First-principles data

At the HSE06 + spin-orbit coupling level, hole carriers in defect chalcopyrite HgAl2Se4 (I-4) shows a thermopower at 600 K for a doping level of 1e+18 cm⁻³ of 734 μV/K, a thermopower at 600 K for a doping level of 1e+19 cm⁻³ of 536 μV/K, a thermopower at 600 K for a doping level of 1e+20 cm⁻³ of 343 μV/K and a thermopower at 600 K for a doping level of 1e+21 cm⁻³ of 167 μV/K.
At the HSE06 + spin-orbit coupling level, conduction electrons in triclinic TeSe (P1) shows a thermopower at 600 K for a doping level of 1e+18 cm⁻³ of -457 μV/K, a thermopower at 600 K for a doping level of 1e+19 cm⁻³ of -273 μV/K, a thermopower at 600 K for a doping level of 1e+20 cm⁻³ of -147 μV/K and a thermopower at 600 K for a doping level of 1e+21 cm⁻³ of -88 μV/K.
At the HSE06 + spin-orbit coupling level, electrons in Ag2BiScSe4 (P2/m) shows a thermopower at 600 K for a doping level of 1e+18 cm⁻³ of -562 μV/K, a thermopower at 600 K for a doping level of 1e+19 cm⁻³ of -374 μV/K, a thermopower at 600 K for a doping level of 1e+20 cm⁻³ of -217 μV/K and a thermopower at 600 K for a doping level of 1e+21 cm⁻³ of -78 μV/K.
According to r2SCAN + spin-orbit coupling, hole carriers in monoclinic SrCa(O2)2 (C2) has a thermopower at 600 K for a doping level of 1e+18 cm⁻³ of 743 μV/K, a thermopower at 600 K for a doping level of 1e+19 cm⁻³ of 546 μV/K, a thermopower at 600 K for a doping level of 1e+20 cm⁻³ of 352 μV/K and a thermopower at 600 K for a doping level of 1e+21 cm⁻³ of 188 μV/K.
According to r2SCAN + spin-orbit coupling, hole carriers in trigonal MgInGaF6 (P312) has a thermopower at 600 K for a doping level of 1e+18 cm⁻³ of 719 μV/K, a thermopower at 600 K for a doping level of 1e+19 cm⁻³ of 521 μV/K, a thermopower at 600 K for a doping level of 1e+20 cm⁻³ of 326 μV/K and a thermopower at 600 K for a doping level of 1e+21 cm⁻³ of 150 μV/K.
According to r2SCAN + spin-orbit coupling, hole carriers in tetragonal BaZnBi2 (I4/mmm) (remark: The undoped crystal's own electrons and holes change the coefficient by 10 μV/K or more up to 10²⁰ per cm³ at 300 K, up to 10²¹ at 600 K and up to 10²¹ at 900 K, and the second set's often at heavier doping and lower temperature too. Those values, of which some even have their sign reversed, hang on the overlap, and on giving electrons and holes the same relaxation time. r2SCAN can close a real gap. HSE06 gives these bands no gap) has a thermopower at 600 K for a doping level of 1e+18 cm⁻³ of 1 μV/K, a thermopower at 600 K for a doping level of 1e+19 cm⁻³ of 2 μV/K, a thermopower at 600 K for a doping level of 1e+20 cm⁻³ of 14 μV/K and a thermopower at 600 K for a doping level of 1e+21 cm⁻³ of 42 μV/K.
According to r2SCAN + spin-orbit coupling, hole carriers in orthorhombic Zn5Te4S (Imm2) has a thermopower at 600 K for a doping level of 1e+18 cm⁻³ of 524 μV/K, a thermopower at 600 K for a doping level of 1e+19 cm⁻³ of 328 μV/K, a thermopower at 600 K for a doping level of 1e+20 cm⁻³ of 144 μV/K and a thermopower at 600 K for a doping level of 1e+21 cm⁻³ of 53 μV/K.
According to r2SCAN + spin-orbit coupling, conduction electrons in orthorhombic LaGaOS2 (Pbcm) has a thermopower at 600 K for a doping level of 1e+18 cm⁻³ of -575 μV/K, a thermopower at 600 K for a doping level of 1e+19 cm⁻³ of -378 μV/K, a thermopower at 600 K for a doping level of 1e+20 cm⁻³ of -191 μV/K and a thermopower at 600 K for a doping level of 1e+21 cm⁻³ of -55 μV/K.
At the HSE06 + spin-orbit coupling level, electrons in HfPtGe (Pnma) shows a thermopower at 600 K for a doping level of 1e+18 cm⁻³ of -15 μV/K, a thermopower at 600 K for a doping level of 1e+19 cm⁻³ of -18 μV/K, a thermopower at 600 K for a doping level of 1e+20 cm⁻³ of -41 μV/K and a thermopower at 600 K for a doping level of 1e+21 cm⁻³ of -40 μV/K.
At the r2SCAN + spin-orbit coupling level, hole carriers in orthorhombic ZnGeAsP (I212121) (remark: The undoped crystal's own electrons and holes change the coefficient by 10 μV/K or more up to 10¹⁸ per cm³ at 900 K, and the second set's often at heavier doping and lower temperature too. Those values hang on the gap, and on giving electrons and holes the same relaxation time. r2SCAN usually makes a gap too narrow. HSE06 gives these bands a gap of 1.60 eV) shows a thermopower at 600 K for a doping level of 1e+18 cm⁻³ of 576 μV/K, a thermopower at 600 K for a doping level of 1e+19 cm⁻³ of 381 μV/K, a thermopower at 600 K for a doping level of 1e+20 cm⁻³ of 204 μV/K and a thermopower at 600 K for a doping level of 1e+21 cm⁻³ of 79 μV/K.
According to r2SCAN + spin-orbit coupling, conduction electrons in ordered inverse spinel Mg2TiO4 (remark: The electrons are so heavy that they may hop rather than move in bands, which the calculation assumes) has a thermopower at 600 K for a doping level of 1e+18 cm⁻³ of -802 μV/K, a thermopower at 600 K for a doping level of 1e+19 cm⁻³ of -603 μV/K, a thermopower at 600 K for a doping level of 1e+20 cm⁻³ of -405 μV/K and a thermopower at 600 K for a doping level of 1e+21 cm⁻³ of -212 μV/K.
According to r2SCAN + spin-orbit coupling, conduction electrons in rhombohedral Na2Sn(OH)6 (R-3) has a thermopower at 600 K for a doping level of 1e+18 cm⁻³ of -482 μV/K, a thermopower at 600 K for a doping level of 1e+19 cm⁻³ of -287 μV/K and a thermopower at 600 K for a doping level of 1e+20 cm⁻³ of -116 μV/K.
According to HSE06 + spin-orbit coupling, hole carriers in tetragonal Hg2SnSiP4 (I-4) has a thermopower at 600 K for a doping level of 1e+18 cm⁻³ of 638 μV/K, a thermopower at 600 K for a doping level of 1e+19 cm⁻³ of 441 μV/K, a thermopower at 600 K for a doping level of 1e+20 cm⁻³ of 252 μV/K and a thermopower at 600 K for a doping level of 1e+21 cm⁻³ of 102 μV/K.
According to HSE06 + spin-orbit coupling, conduction electrons in tetragonal Mg3ZnO4 (P4/mmm) has a thermopower at 600 K for a doping level of 1e+18 cm⁻³ of -445 μV/K, a thermopower at 600 K for a doping level of 1e+19 cm⁻³ of -252 μV/K and a thermopower at 600 K for a doping level of 1e+20 cm⁻³ of -92 μV/K.
According to r2SCAN + spin-orbit coupling, hole carriers in monoclinic Ta12WO33 (C2) (remark: The holes are so heavy that they may hop rather than move in bands, which the calculation assumes) has a thermopower at 600 K for a doping level of 1e+18 cm⁻³ of 724 μV/K, a thermopower at 600 K for a doping level of 1e+19 cm⁻³ of 526 μV/K, a thermopower at 600 K for a doping level of 1e+20 cm⁻³ of 325 μV/K and a thermopower at 600 K for a doping level of 1e+21 cm⁻³ of 94 μV/K.
According to HSE06 + spin-orbit coupling, conduction electrons in β-CaB4O7 has a thermopower at 600 K for a doping level of 1e+18 cm⁻³ of -668 μV/K, a thermopower at 600 K for a doping level of 1e+19 cm⁻³ of -470 μV/K, a thermopower at 600 K for a doping level of 1e+20 cm⁻³ of -276 μV/K and a thermopower at 600 K for a doping level of 1e+21 cm⁻³ of -110 μV/K.